1. Ta2CoNiGe2 (space group Pmn21): r²SCAN volume 13.9 Å³/atom
2. TiNi7Hg3 (space group P-3): r²SCAN volume 14.1 Å³/atom